First-principles data

Compound, System, Theory, Remark, Initial-state O 1s core-level shift (CLS) from the mean O binding energy in the defect-free film [eV], Defect-induced initial-state shift in the O 1s binding energy of the same atom [eV]
amorphous InGaZnO4 generated with a cooling rate of 270 K/ps, "O atom (bonded to 2 In, 1 Ga and 1 Zn; 2.88 Å from the defect) at an O vacancy holding one H (charge -1; as H on metal; the missing O was bonded to 2 In and 2 Zn; nearest metals Zn at 1.8 Å, In at 2.1 Å, Zn at 2.1 Å, In at 2.4 Å and Ga at 3.3 Å)", r²SCAN, "not checked against measurements; a learned potential made the glass; it may ionize in a larger cell; metals trap two of the electrons, and in HSE06 such forms are almost never as stable as charge +1; without the cell's charged background, about 0.2 eV higher per unit of positive charge; with the core hole its sign may differ", 0.07, -0.01